## W3MoO12 [I4mm], -2.4% uniaxial strain along [110], other dimensions held
PBEsol results
remark: doubtful
effective mass of electrons: 0.23 m_0

## HfTi3O8 [Immm], +0.75% biaxial strain in the (001) plane
GFN1-xTB (tight binding) results
remark: doubtful
effective mass of electrons: 2.06 m_0

## Cd5SeTe4 [I-4]
PBE results
effective mass of electrons: 0.05 m_0

## InGa3TeSe3 [P3m1]
PBE+D3(BJ) results
effective mass of electrons: 0.08 m_0

## SrC2N2Se2 [C2/c], -3.6% uniaxial strain along [001]
PBE+D3(BJ) results
remark: doubtful
effective mass of electrons: 1.63 m_0

## Ge3Si3N8 [Cc], +1.5% biaxial strain in the (001) plane, other dimensions held
PBE results
effective mass of electrons: 0.35 m_0

## InScZnO4 [R3m], +2% biaxial strain in the (0001) plane
PBEsol results
effective mass of electrons: 0.26 m_0

## Al2Ga4P3As3 [P1]
PBEsol results
remark: doubtful
effective mass of electrons: 0.35 m_0

## BiNbC2 [P6_3mc], at 0.5 GPa
LDA results
remark: doubtful: the gap is so narrow that the bands may be inverted
effective mass of electrons: 0.45 m_0

## InAl2PAs2 [I-4m2], at 0.5 GPa
r2SCAN results
remark: doubtful
effective mass of electrons: 0.34 m_0

## CaZrO3 [P4mm]
PBE results
effective mass of electrons: 0.69 m_0

## B1 BaO, at 1 GPa
revTPSS results
effective mass of electrons: 0.46 m_0
measured: BaO (phase not stated) at ambient pressure: electron mass 0.86 m_e (500 to 700 K, polaron, Hall mobility)

## tetragonal PbVO3, +1.5% biaxial strain in the (001) plane
r2SCAN results
remark: doubtful
effective mass of electrons: 3.45 m_0

## anti-Ruddlesden-Popper Sr4P2O [I4/mmm], +3% biaxial strain in the (001) plane
revPBE+D3(BJ) results
effective mass of electrons: 0.32 m_0

## CdZn2In2O6 [R3m], +1.6% biaxial strain in the (11-20) plane, other dimensions held
PBEsol results
effective mass of electrons: 0.10 m_0

## TiNiSi [F-43m]
TASK results
effective mass of electrons: 0.91 m_0